Calculated properties

LaAgGa6 (P4/mmm) by optB88-vdW -> density of states within about 0.2 eV of the Fermi level 0.268 states/eV per atom
Ta3ZrW2C3 (P3m1, No. 156) by DFT (PBEsol) -> lowest optical phonon at the zone centre (negative if imaginary) 30.29 cm⁻¹
NdRhIn2 (Cmcm, No. 63) by DFT (PBEsol) -> energy of formation -0.6 eV/atom
La6ZnCd3 (Amm2, No. 38) by DFT (PBEsol) -> longitudinal speed of sound in a polycrystal 2.953 km/s, transverse speed of sound in a polycrystal 1.639 km/s, elastic Debye temperature 177.7 K
BaIr (P63/mmc) by DFT (PBEsol) -> volume 29 Å³/atom
Ir6Cd3Al2Ga (Cmmm, No. 65) by MS-B86bl -> density of states within about 0.4 eV of the Fermi level 0.462 states/eV per atom
CdYZn4 (P6/mmm) by DFT (PBEsol) -> lowest optical phonon at the zone centre (negative if imaginary) 71.23 cm⁻¹, resistivity from phonons at 300 K (in the basal plane) 27.57 μΩ cm, resistivity from phonons at 300 K (along c) 24.26 μΩ cm, electron-phonon coupling constant λ 0.720, electrons' mean free path at 300 K 4.954 nm
K3HfZr2Te6 (Cm) by r2SCAN+SOC (remark: doubtful: it includes the strain energy of another functional's geometry) -> energy of formation -1.1 eV/atom
PdPtS4 (P2/m, No. 10) by SCAN+rVV10 -> energy of mixing from PdS2 and PtS2 in the P-3m1 structure 0.661 meV/atom
B3P2Sb (P3m1, No. 156), -0.5% isotropic strain within the (0001) plane by r2SCAN meta-GGA -> lattice constant a 3.366 Å, lattice constant c 8.330 Å, density 4.392 g/cm³, mean distance to the nearest neighbour 1.991 Å, shortest distance from P to its first shell of neighbours 1.917 Å, longest distance from P to its first shell of neighbours 2.044 Å
dichromium nitride (P6_3/mmc, No. 194) by r2SCAN-L -> density of states within about 0.2 eV of the Fermi level 1.059 states/eV per atom
W2Mo (Cmcm, No. 63) by HSE06 hybrid DFT (remark: without LO-TO splitting) -> top optical phonon 263 cm-1